Simulation summary

crystal	symmetry	case	method	remark	result
Si–O bond cleavage in Si(OH)F2-OSiH3 (a cluster model of SiO2) by F⁻ in aqueous solution	-	associative pathway, 2 additional explicit waters, etchant concentration 1 mol/L	ωB97M-V/C-PCM//B3LYP-D4	this method missed its lab check; in ωB97M-V/SMD it lies below a neighboring minimum, so is no barrier from that side	Gibbs energy of the second transition state relative to the separated reactants (Si-O forms, 25 °C) -3.6 kJ/mol
Si	-	H interstitial paired with substitutional Au (H_i–Au_Si), charge -1, spin 1/2, about C1 symmetry, nucleus: Si with 4 Si at 2.36 to 2.37 Å, 5.95 Å from the atom with the most spin	hybrid DFT (HSE06)	-	net spin on the atom (in its Voronoi cell) 0.040 electrons; net s spin on the atom (in its PAW sphere) 0.002 electrons; net p spin on the atom (in its PAW sphere) 0.010 electrons; net d spin on the atom (in its PAW sphere) 0.003 electrons
a free-standing (110) film of 4 cation layers cut from rutile (P42/mnm) GeO2	-	at +2% biaxial strain, bare	r2SCAN+rVV10	the same calculation in HSE06 missed its lab check; the k-mesh can miss a band edge	ionisation energy (from the bulk band edge, mean of both faces) 8.34 eV
NH3 adsorbed on fluorinated anatase TiO2(001), with 4.7 terminal F per nm²	-	coverage 0.78 × 10¹⁴ cm⁻², molecular state	ωB97M-V//r2SCAN+rVV10	not checked against measurements; the real surface's reconstruction is left out	adsorption energy (negative if bound) -1.30 eV
amorphous Ta3N5	-	reaction Ta-N + H2O → Ta-OH + H-N of one molecule with one Ta-N bond, lowest found in a search over such bonds	rev-vdW-DF2 on r2SCAN+rVV10 geometries	the same calculation in r2SCAN+rVV10 missed its lab check on reaction energies; a learned potential made the glass; the search is unsure in glasses with a metal; the attacked bond doesn't fully break	reaction energy (from the free gas and the empty glass, negative if favourable) -1.30 eV
TS of the protolysis Zn(C2H5)2(g) + HI(g) → Zn(C2H5)I(g) + C2H6(g)	-	via the spin-singlet route	ωB97X-D3(BJ)	-	Zn-C distance (breaking bond) 2.06 Å; Zn-C Mayer bond order (breaking bond) 0.74; H-I distance (breaking bond) 1.79 Å; H-I Mayer bond order (breaking bond) 0.63; Zn-I distance (forming bond) 2.94 Å; Zn-I Mayer bond order (forming bond) 0.29
N vacancy near the interface of Si3N4 on the polar faces of Al0.25Ga0.75N	-	Si3N4/Al0.25Ga0.75N interface #2 (N-polar, (000-1)), 4.0 Å on the amorphous Si3N4 side, bonded to 3 Si	HISS	one site in one model; not converged with the cell's size; the same calculation in HSE06 missed its lab check	transition level above valence band of Al0.25Ga0.75N (+3/+1) 2.48 eV
CaCu2Si2	I4/mmm	-	r2SCAN+SOC	not checked against measurements	ballistic conductance per area (across the (001) plane) 0.677 ×10¹⁵ S/m²; ballistic conductance per area (across the (100) plane) 0.562 ×10¹⁵ S/m²; ballistic conductance per area (across the (110) plane) 0.555 ×10¹⁵ S/m²; ballistic conductance per area (across the (101) plane) 0.590 ×10¹⁵ S/m²; ballistic conductance per area (across the (111) plane) 0.569 ×10¹⁵ S/m²; ballistic conductance per area (mean over all planes) 0.609 ×10¹⁵ S/m²